Computed values

crystal & space group & case & theory & remark & result \\
\hline
the gas-phase dissociative ionization e⁻ + InMe(iPr) → In(iPr) + CH3⁺ + 2 e⁻ & - & - & r²SCAN-D4//ωB97X-D3(BJ) & not checked against measurements & thermochemical threshold energy at 0 K 11.31 eV \\
N_O in a-InGaZnO$_{4}$ (cooling rate 270 K/ps) & - & charge 0, with N bonded to Zn at 1.87 Å, Zn at 1.94 Å, In at 2.09 Å, In at 2.37 Å & DFT (r2SCAN) & a learned potential made the glass & Bader charge of that N -1.21 e \\
tetragonal P42/nmc ZrO$_{2}$ with Ba and Nb substituting 3.12% and 6.25% of the cations, respectively & - & stress-free, one quasi-random Zr29Nb2BaO64 cell & DFT (LDA) & not checked against measurements & shortest edge of the pseudocubic cell 5.060 Å; middle edge of the pseudocubic cell 5.060 Å; longest edge of the pseudocubic cell 5.131 Å \\
Al3Sc & Pm-3m & free-standing 0.61 nm diameter [111] nanowire, 12 atoms per repeat, as Al9Sc3 & PBEsol on rescaled r²SCAN geometries & not checked against measurements & excess energy over the bulk crystal (0 K) 1.284 eV/atom; excess energy per nominal surface area (0 K) 1.84 J/m² \\
amorphous SiO2 with 4.1 OH per nm² & - & reaction O-H* + MoCl5 → O-MoCl4* + HCl at a full inhibitor layer of methanesulfonic acid (bound by MeSO3H + OH* → CH3SO3* + H2O; 3.4 per nm²), 1.45 nm² cell, gas at 10 Pa & transition-state theory on optB88-vdW//r²SCAN+rVV10 & not checked against measurements; a higher saddle may lie on the way; one patch of a glass that a learned potential made; the slab has a lower form; with estimated vibrations & log10 of the net rate per site in s⁻¹, ignoring competing reactions (250 °C) -17.5; log10 of the net rate per site in s⁻¹, ignoring competing reactions (400 °C) -13.7; log10 of the net rate per site in s⁻¹, ignoring competing reactions (550 °C) -11.3 \\
the gas-phase ligand exchange Ru(Me-amd)2(CO)2 + Si2H6 → RuH(Me-amd)(CO)2 + CH3NC(CH3)N(CH3)SiH2SiH3 & - & Me-amd: N,N'-dimethylacetamidinate & PBE0-D3(BJ)//ωB97X-D3(BJ) & not checked against measurements & transition-state enthalpy at 298 K (relative to the separated reactants, singlet path, step 2 of 2) 63.7 kJ/mol \\
the reaction Mo(N(CH3)2)4* → Mo(N(CH3)2)3* + N(CH3)2* on Mo(110) precovered with 11.4 O per nm² & - & 1.75 nm² cell & harmonic transition-state theory on RPBE//rev-vdW-DF2 & the layer has a lower arrangement that the search missed; the saddle has no imaginary mode on a rigid slab; the layer rearranges into a higher form than its reference, and a lower one may exist; getting through the layer probably has a higher barrier; may be too fast, as any rise to the separated fragments isn't counted & log10 of the reaction probability per collision from the gas (300 °C, if the layer doesn't block it) -27.8 \\
RhZn & Pm-3m & averaged over orientations, single crystal with fully diffuse surfaces & r²SCAN with spin–orbit coupling + a Boltzmann size-effect model & not checked against measurements; its bulk resistivity comes from a calculation that missed its lab check & thin-film resistivity at 295 K (5 nm thick) 11.8 μΩ cm; thin-film resistivity at 295 K (10 nm thick) 8.58 μΩ cm; thin-film resistivity at 295 K (20 nm thick) 6.81 μΩ cm; thin-film resistivity at 295 K (50 nm thick) 5.71 μΩ cm \\
the reaction cyclo[C(C(C)(CH2))CCC(CH2)CHCH]* → cyclo[C(CC)CCC(CH2)CHCH]* + CH2* on Ru(10-15) & - & - & rev-vdW-DF2 & this method missed its lab check & activation barrier from the adsorbed reactant 1.42 eV \\
•Si≡O_3 centre near the Si(001)/SiO$_{2}$ interface (model 3) & - & 3.6 Å into the amorphous SiO2 from interface 2, total charge 0, reaction: Si-H + HF → Si-F + H2 & HISS & one path at one site in one model; not checked against measurements & reaction energy (final less initial state) -0.89 eV \\
breaking of the germanium-germanium bond in Ge(OH)$_{3}$-GeH$_{3}$ (a molecular model of germanium) by the HF$_{2}$⁻ ion in water & - & 3 further explicit waters, etchant at 1 mol/L, associative path & LC-ωPBE-D3(BJ)/SMD//B3LYP-D4 & this method missed its lab check; the change with temperature is unreliable; ωB97M-V's barriers for Ge and SiGe are far above those from measured etch rates & log10 of the Eyring rate per bond in s⁻¹ (80 °C, 1 mol/L of etchant) -12.0 \\
fluorinated rutile GeO2(110), with 5.6 terminal F and 5.6 bridging F per nm² & - & surface Ge atom (bonded to F and 5 O; 1.7 Å below the surface's top heavy atom; one of 6 alike) & r²SCAN+rVV10 & - & bond length Ge-F 1.72 Å; shortest bond length Ge-O 1.91 Å; longest bond length Ge-O 1.97 Å \\
Σ13 (320)[001] symmetric tilt grain boundary in rock-salt TiN & - & - & RPBE & not checked against measurements & work of separation 1.41 J/m² \\
fourth intermediate in the aqueous cleavage of the Si-N bond of SiF3-NHSiH3 (a cluster model of silicon nitride) by NH2O⁻ & - & 3 further explicit waters, etchant at 1 mol/L, associative path; at this point: adduct & B3LYP-D4/C-PCM & - & Si-N distance (bond to the leaving group) 1.838 Å \\
amorphous multicomponent oxide with In, Ga and Zn cations in a mole ratio of 1:1:2 & - & Zn atom (bonded to 4 O; 3.84 Å from the defect) at an O vacancy (charge +2; the missing O was bonded to 2 In and 2 Zn; nearest metals Zn at 2.0 Å, In at 2.4 Å, In at 2.4 Å, Zn at 3.0 Å and Ga at 3.4 Å) & DFT (r2SCAN) & not checked against measurements; a learned potential made the glass; includes a lasting rearrangement of the glass; without the cell's charged background, about 0.2 eV higher per unit of positive charge; with the core hole its sign may differ & initial-state Zn 1s binding-energy shift (relative to its element's mean in the defect-free film) 0.52 eV; initial-state Zn 1s binding-energy shift (relative to the same atom without the defect) 0.16 eV \\
the reaction CH3CH2CH2CH* → CH3CH2CH2C* + H* on Sc/Si-terminated ScSi(010) (axes c < a < b) & - & - & harmonic transition-state theory on rev-vdW-DF2 & this method missed its lab check on barriers; the program warned about an electronic state & log10 of the forward rate constant in s⁻¹ (200 °C) 5.2; log10 of the forward rate constant in s⁻¹ (300 °C) 6.5; log10 of the forward rate constant in s⁻¹ (400 °C) 7.5; log10 of the backward rate constant in s⁻¹ (300 °C, per site at unit coverages) 4.0 \\
Si-I & - & pair made of substitutional Bi and substitutional B, charge 0, C3v symmetry, local vibrational mode: the only one, 2-fold degenerate & PBEsol at r²SCAN's lattice & - & harmonic wavenumber (64-site cell, one k-point) 652 cm-1 \\
gas-phase dissociation Mo(iPrCp)H2 → Mo(iPrCp)H + H & - & - & ωB97M-V//ωB97X-D3(BJ) & not checked against measurements; a ground state's spin is unsure & bond dissociation energy at 0 K 2.84 eV \\
gaseous GeEt3Cl & - & name: chlorotriethylgermane & ωB97M-V//ωB97X-D3(BJ) & not checked against measurements; the ion is at best metastable & anion vertical detachment energy 1.97 eV \\
the reactant complex of the gas-phase ligand exchange RhCl(PF3)2 + SiH2Cl2 → RhH(PF3)2 + SiHCl3 & - & singlet & PBE0-D3(BJ)//ωB97X-D3(BJ) & not checked against measurements & enthalpy at 298 K relative to the separated reactants -88.8 kJ/mol \\
Ir(CH$_{2}$CHCH$_{2}$)(CO)$_{3}$* → Ir(CH$_{2}$CHCH$_{2}$)(CO)$_{2}$* + CO* on Al/Ir-terminated IrAl(110) & - & - & r²SCAN+rVV10//rev-vdW-DF2 & the same calculation in rev-vdW-DF2 missed its lab check & activation barrier from the adsorbed reactant 0.50 eV; energy of the transition state relative to the gas-phase reactant -3.56 eV \\
Rh(110) slab with a single Ta-for-Rh substitution at 5.2 Å depth & - & - & r²SCAN+rVV10 on rescaled rev-vdW-DF2 geometries & the same calculation in rev-vdW-DF2 missed its lab check on pure metals & substitution energy (Ta taken from solid Ta, Rh returned to solid Rh) -2.23 eV \\
gas-phase reaction Mg(NEt2)2 + NH3 → Mg(NH2)(NEt2) + HNEt2 & - & - & transition-state theory on CCSD(T)//PBE0-D3(BJ) & not checked against measurements; the saddle lies below the separated products; the reactants first form a complex; the barrier from the reactants' complex may be much higher & log10 of the rate per molecule in s⁻¹ under 100 Pa of the co-reactant (200 °C) 6.8; log10 of the rate per molecule in s⁻¹ under 100 Pa of the co-reactant (300 °C) 6.0; log10 of the rate per molecule in s⁻¹ under 100 Pa of the co-reactant (400 °C) 5.4 \\
monoclinic HfO$_{2}$ & P2$_{1}$/c & Ir interstitial, net spin 0 μB at charge +1 and 1 μB at charge 0 & HISS & one charge is never the lowest (negative U); such values missed their lab check & relaxation energy (charge +1, from the geometry of charge 0) 2.17 eV; Huang Rhys factor (charge +1, from the geometry of charge 0) 86; effective phonon energy (charge +1, along the +1/0 configuration coordinate) 23 meV; relaxation energy (charge 0, from the geometry of charge +1) 0.67 eV; Huang Rhys factor (charge 0, from the geometry of charge +1) 23; effective phonon energy (charge 0, along the +1/0 configuration coordinate) 19 meV \\
fluorinated (110)-oriented rutile SnO$_{2}$ with a surface fluorine concentration of 9.3 atoms nm⁻² & - & reaction Sn* + 4 F* + CH3OH(g) → Sn vacancy + SnF3(OCH3)(g) + HF(g) at a top Sn atom (originally bonded to 5 O and 1 F), 1.29 nm² cell & ωB97M-V//r²SCAN+rVV10 & r2SCAN+rVV10 missed its lab check on which materials etch; sensitive to the slab's thickness & overall reaction energy per atom removed 6.19 eV \\
Ti in place of one Si atom 2.8 Å below the Si/Ti-terminated C54-TiSi2(131) surface & - & axes a < b < c & BEEF-vdW on rescaled rev-vdW-DF2 geometries & the same calculation in rev-vdW-DF2 missed its lab check on pure metals & substitution energy (Ti taken from solid Ti, Si returned to solid Si) 0.57 eV; segregation energy (from the like site 4.6 Å deep, negative if this site is favored) -0.28 eV \\
the gas-phase dissociative ionization e⁻ + CBr3I → CBr3 + I⁺ + 2 e⁻ & - & - & r²SCAN-D4//ωB97X-D3(BJ) & - & thermochemical threshold energy at 0 K 11.82 eV \\
clean AlN(10-10) surface & - & recoil ejection of Al from the surface, kick along the outward normal to the Al atom, which has 3 Al-N bonds to the surface and lies 0.21 Å below the highest atom, 0.93 nm² cell at 0 K, one trajectory after a recoil of 13.92 eV & r²SCAN molecular dynamics & - & magnetic moment within the Al's atomic spheres (at 54.19 fs) 0.01 μB; magnetic moment within the Al's atomic spheres (at 67.59 fs) 0.02 μB; magnetic moment within the Al's atomic spheres (at 83.06 fs) 0.06 μB \\
non-crystalline In-Ga oxide of metal composition In:Ga = 2:1 & - & H atom (neighbours In at 1.95 Å (which has 5 O), In at 2.14 Å (4 O), In at 2.30 Å (6 O); nearest O at 2.41 and 2.57 Å) at an O vacancy holding two H (charge 0; as two H on metals; the missing O was bonded to 4 In; nearest metals In at 2.1 Å, In at 2.2 Å, In at 2.6 Å, In at 2.6 Å and In at 3.5 Å) & LAK on r²SCAN geometries & such values missed their lab check, which had only other elements; a learned potential made the glass; the sign means little, as η is near 1 & quadrupole coupling C_Q of ²H 0.031 MHz; field-gradient asymmetry η 0.98 \\
reaction [Hf(OH)$_{2}$(H$_{2}$O)$_{6}$]²⁺ ⇌ [Hf(OH)$_{3}$(H$_{2}$O)$_{4}$]⁺ + H$_{2}$O + H⁺ in aqueous solution & - & - & ωB97M-V/C-PCM//B3LYP-D4 with no outer waters and a literature proton hydration energy & the same calculation in ωB97M-V/SMD missed its lab check & pKa at 25 °C -5.8 \\
COOH(ads) → CO$_{2}$(ads) + H(ads) on NiSi(111) with mixed Ni/Si termination & - & - & r²SCAN+rVV10//rev-vdW-DF2 & not checked against measurements & reaction energy (each species adsorbed separately) -0.59 eV \\
α-Al2O3 & R-3c & Ge on Al's site, charge -1, no free-carrier scattering, 1e20 defects/cm³, averaged over directions & PBEsol (partly with r²SCAN force constants) + T-matrix and Boltzmann transport & the same calculation in r2SCAN missed its lab check on dopants that give free carriers; the defect's scattering is probably a little low & reduction of the lattice thermal conductivity at 300 K 27 %; added thermal resistivity at 300 K 10 m K/kW \\